Simulation summary

herzenbergite (tin(II) sulfide) / r2SCAN+rVV10 / sliding barrier ΔE$_{slide}$: 9.85 meV/Å² / sliding barrier ΔE$_{slide}$ (larger value if there are two inequivalent gaps): 9.85 meV/Å²